Computed values

We ran r²SCAN on ordered Pt₃Si₀.₅Ge₁.₅ (space group C2/m, #12) and found that its mean distance from Ge to its 7 nearest neighbours is 2.579 Å and its mean distance from Si to its 7 nearest neighbours is 2.566 Å.